First-principles data

Q: What does r²SCAN-D4/SMD//B3LYP-D4 give for the aqueous Si–Ge oxidation reaction between H2O2 and the Si(OH)3–Ge(GeH3)3 molecular cluster model of SiGe (explicit solvation by 3 extra waters, 1 molar etchant, oxidation in more than one elementary step) (remark: this method missed its lab check; in ωB97M-V/SMD it lies below a neighboring minimum, so is no barrier from that side)?
A: The ΔG_TS1 referenced to the separate reactants (Si–O bond making and H transfer, T = 25 °C) is 52.7 kJ mol⁻¹.

Q: What does TASK give for O_i near the SiO2/GaN interfaces (polar faces of GaN) (5.1 Å into the GaN from interface 2, the N face, (000-1), of GaN against SiO2, bonded to 4 Ga at charge +2, bonded to 3 Ga at charge -2) (remark: one site in one model; a metastable level in HSE06; includes a wider rearrangement of the stack; the defect moves or rebonds away from this site; the same calculation in HSE06 missed its lab check)?
A: The E(+2/0) − E_V, with E_V of GaN is 1.17 eV.

Q: What does LDA give for polar orthorhombic HfO2 (space group Pca2_1) with 6.25% of the cations replaced by Mg and 12.5% by Ta (σ = 0, Hf26Ta4Mg2O64 SQS (one configuration), homogeneous P reversal through Pbcm, O anions traversing the metal planes) (remark: the same calculation in r2SCAN+rVV10 missed its lab check; real films switch at far lower fields)?
A: The homogeneous-switching coercive field from the path's steepest slope, forward is 17.9 MV/cm and the backward intrinsic coercive field (maximum-slope estimate from the switching path) is 18.8 MV/cm.

Q: What does r2SCAN give for diffusion of interstitial B in tetragonal TiAlN2 (space group I4_1/amd) (on the way B takes a site of N and pushes that atom out, at the highest saddle for diffusion within the (001) plane, B next to 1 N)?
A: The ħω of B (softer of two modes perpendicular to the path, fixed host) is 60 meV and the higher B vibrational frequency ħω normal to the jump path in a rigid host lattice is 150 meV.

Task: estimate the r2SCAN result for orthorhombic Ni2Si (dinickel silicide) (space group Pnma) (Co2Si prototype, b < a < c setting, [001] tensile loading, other stresses relaxed to zero).
Answer: volumetric strain at a tensile strain of 1% 0.3 %, volumetric strain at a tensile strain of 2.5% 0.8 %, volumetric strain at a tensile strain of 5% 1.5 %, volumetric strain at a tensile strain of 7.5% 2.2 %, volumetric strain at a tensile strain of 10% 3.0 % and volumetric strain at a tensile strain of 12.5% 3.9 %

Task: estimate the r²SCAN+rVV10//rev-vdW-DF2 result for HCHO(ads) → HCO(ads) + H(ads) on Ru(0001) at a PhEt precoverage of 1.3 nm⁻² (1.59 nm² cell, PhEt: ethylbenzene) (remark: the same calculation in rev-vdW-DF2 missed its lab check on clean surfaces' barriers; any barrier to entering the layer is left out).
Answer: apparent activation energy relative to the gas-phase reactant -1.55 eV

Task: estimate the r²SCAN+rVV10 result for the band of the Si-O stretch of OH bonded to Si (the lower in wavenumber of 2 such; one mode per cell) at the reacting site before the step O-SiHCl2* + H2O → O-SiHCl(OH)* + HCl (earlier: SiHCl3 binds at O-H and loses Cl as HCl) on amorphous SiO2 with 4.1 OH per nm² (1.5 nm² cell) (remark: not checked against measurements; one small patch, and a learned potential made the glass).
Answer: per-cell infrared absorption intensity for light polarized normal to the surface 20 km/mol

Task: estimate the r2SCAN result for an O atom (bonded to 2 Ga and 1 Zn; 2.64 Å from the defect) at an O vacancy holding one H (charge +1; as H on metal; the missing O was bonded to 2 Ga and 1 Zn; nearest metals Ga at 1.7 Å, Ga at 2.2 Å, Zn at 2.7 Å, Ga at 2.9 Å and Ga at 3.5 Å) in amorphous indium gallium zinc oxide with an atomic ratio of In:Ga:Zn = 1:4:1 (remark: such values missed their lab check; a learned potential made the glass).
Answer: nuclear quadrupole coupling constant C_Q of ¹⁷O 5.46 MHz and EFG asymmetry parameter η 0.44

Task: estimate the r²SCAN ΔSCF on r²SCAN+rVV10 geometries result for a Mo atom (bonded to O and 4 Cl, and to N of the surface) of intact adsorbed MoOCl4 on pristine TiN (100) facet (adsorbed at an areal density of 0.86/nm²) (remark: its lab check passed, but had no case like this; partly dissociated, with a bond stretched by over 18%; may be in another magnetic state; its calibration, in a metal, may not carry over; less sure for a transition metal in a compound).
Answer: Mo 3d5/2 BE (vs. E_F, one-point calibration to experiment) 228.55 eV

Q: What does rev-vdW-DF2 give for a bilayer of GaSe-type Ga2SeTe (Te-Ga-Ga-Se from the bottom) on SnSe2 in AbC BaaB stacking (stacking order: bottom → top, anions: uppercase, in-plane lattices: strained to match) (remark: not checked against measurements; rough, as the gap is nearly or fully closed)?
A: The Δφ (electrostatic potential in vacuum, above minus below) is 81.9 mV, the ω_shear (rigid layers) is 13.3 cm-1 and the out-of-plane rigid-layer mode frequency is 24.0 cm-1.

Q: What does PBEsol on HSE06 geometries give for the Y-Al pair (Y_La–Al_La) in hexagonal lanthana (space group P-3m1) (charge +1, spin 1/2, about C1 symmetry, nucleus: O with 1 O at 2.47 Å, 1 Y at 2.47 Å and 4 La at 2.58 to 3.17 Å, with the most spin) (remark: a lower, rearranged state exists)?
A: The ¹⁷O isotropic hyperfine coupling constant is -24.2 MHz, the A_dip(¹⁷O) (A∥ = A_iso + 2A_dip) is -86.3 MHz, the nuclear quadrupole coupling constant of ¹⁷O is -9.71 MHz and the spin-up minus spin-down electron count in the atom's Voronoi cell is 0.600 electrons.

Task: estimate the DD-PBE0 on HSE06 geometries result for the S-S pair (S_P–S_P) in GaP (gallium(III) phosphide) (charge +1, spin 1/2, about C2v symmetry, nucleus: P with 4 Ga at 2.35 to 2.36 Å, 9.7 Å from the atom with the most spin, mean of 4 alike) (remark: this charge is never the stable one).
Answer: spin-up minus spin-down electron count in the atom's Voronoi cell 0.002 electrons

Task: estimate the r2SCAN result for substitutional Re on the Si site at the interstitial-type Frank partial dislocation in cubic Si (silicon) (space group Fd-3m) (Burgers vector 1/3⟨111⟩, line along ⟨110⟩, fault plane (111), core structure: 5/7 ring, with every atom fourfold, one defect per 15.4 Å of line) (remark: not checked against measurements).
Answer: (0/-1) transition level above the bulk valence band maximum for the defect at the dislocation core 0.33 eV and Fermi level above the bulk VBM at which the defect in the bulk changes between charge states 0 and -1 0.21 eV

Task: estimate the r2SCAN result for an O atom (bonded to 2 Ga and 1 Zn; 3.33 Å from the defect) at interstitial H (charge -1; as H on metal; nearest metals Ga at 1.6 Å, Ga at 2.5 Å, Zn at 2.6 Å, Ga at 2.9 Å and Ga at 3.1 Å) in amorphous ternary oxide containing gallium and zinc in a mole ratio of 2 to 1 (remark: not checked against measurements; a learned potential made the glass; usually not the lowest form at this charge; without the cell's charged background, about 0.2 eV higher per unit of positive charge; with the core hole its sign may differ).
Answer: initial-state chemical shift of the O 1s binding energy from its mean in the defect-free film 0.04 eV and initial-state ΔBE(O 1s) vs. the same atom without the defect -0.07 eV

Q: What does r²SCAN+rVV10//rev-vdW-DF2 give for Pt(CH2)(CH3)(cod) adsorbed on Pt(111) (cod: 1,5-cyclooctadiene) (remark: the same calculation in rev-vdW-DF2 missed its lab check; an adsorbate's ring lies on the surface, and has nearly left its metal)?
A: The formation energy w.r.t. Pt(s) + CH4(g) + H2(g) is 8.60 eV.

Q: What does r2SCAN give for the Si_Mo + H_i defect complex in cubic Mo (molybdenum) (space group Im-3m) (cell with 108 lattice sites, defect–defect distance 4.75 Å, 1 bridging host atom, H 4-fold coordinated to Mo) (remark: not checked against measurements)?
A: The binding energy of the complex (positive if association is favoured) is 0.029 eV.

Q: What does r2SCAN give for diffusion of interstitial F in hexagonal Ta5N6 (space group P6_3/mcm) (at the energy maximum along the 3D migration pathway, 2 Ta and 4 N around F, host Ta pushed off regular sites) (remark: the real crystal is probably full of vacancies, unlike this ideal one)?
A: The Bader charge on F is -0.72 e and the volume of the F atom's Bader basin is 8.5 Å³.

Q: What does r2SCAN give for an O atom (bonded to 1 Ga and 3 Zn; 2.68 Å from the defect) at interstitial H (charge -1; as a hydroxyl; nearest metals Ga at 2.4 Å, Zn at 2.6 Å, Zn at 2.7 Å, Zn at 2.8 Å and Zn at 2.8 Å) in amorphous ternary oxide containing gallium and zinc in a mole ratio of 1 to 5 (remark: such values missed their lab check; a learned potential made the glass; metals trap two of the electrons, and in HSE06 such forms are almost never as stable as charge +1; includes a lasting rearrangement of the glass)?
A: The nuclear quadrupole coupling constant C_Q of ¹⁷O is 1.51 MHz and the EFG asymmetry parameter η is 0.43.

Task: estimate the DD-r²SCAN result for a vacancy of Te next to a vacancy of Zn in ZnTe (space group F-43m) (in its lowest form at each charge) (remark: not checked against measurements).
Answer: algebraically smallest eigenvalue of P_ij, the elastic dipole tensor, in the 0 charge state (positive if the crystal expands) -0.5 eV, middle principal value of the elastic dipole tensor P_ij at q = 0 (positive = expands the crystal) 1.9 eV and largest eigenvalue of the defect force-dipole tensor at charge 0 (positive when the defect expands the lattice) 1.9 eV

Q: What does r2SCAN give for He trapped at a vacancy of C in WC (space group P-6m2) (He next to 4 W and 1 C) (remark: not checked against measurements)?
A: The interstitial He–vacancy binding energy without zero-point correction (positive = attractive) is 1.39 eV and the binding energy E_b between the vacancy and the He interstitial (zero-point vibrations included, positive if binding is favourable) is 1.43 eV.

Task: estimate the r2SCAN result for a regular Si-O bond near the interface of Si4O5N2 on Si(001) (1.4 Å into the amorphous Si4O5N2 from interface 1, total charge 0, reaction: among the atoms of Si-O + H2, a step that breaks H-H and forms Si-H and O-H) (remark: one path at one site in one model; the products have a lower arrangement; not checked against measurements).
Answer: energy of the final state with respect to the neutral site plus free H2 1.59 eV

Task: estimate the r²SCAN ΔSCF on r²SCAN+rVV10 geometries result for a C atom (bonded to H, 2 C and Hf; one of 5 alike) of intact adsorbed HfCp(NMe2)3 on pristine InP (110) facet (adsorbed at an areal density of 0.68/nm²) (remark: its lab check passed, but had no case like this).
Answer: C 1s binding energy (referenced to the vacuum level of the adsorbate-free surface, calibrated to one measured line) 290.11 eV

Q: What does r2SCAN give for V_Ga near the interface of pseudomorphic Al0.5Ga0.5N on GaN(0001) (6.0 Å into the Al0.5Ga0.5N from interface 2, the N face, (000-1), of GaN against Al0.5Ga0.5N, at a site bonded to 4 N, Fermi level at the VBM of GaN, against α-Ga) (remark: one site in one model; the defect moves or rebonds away from this site; not converged with the cell's size; not checked against measurements)?
A: The formation energy (q = +4) is 8.93 eV.

Task: estimate the rev-vdW-DF2 result for CO2 adsorbed on Al-terminated NiAl(100) (remark: this method missed its lab check).
Answer: adsorption energy, with more negative values meaning stronger binding -2.13 eV and formation energy relative to H2O(g), CH4(g) and H2(g) -0.14 eV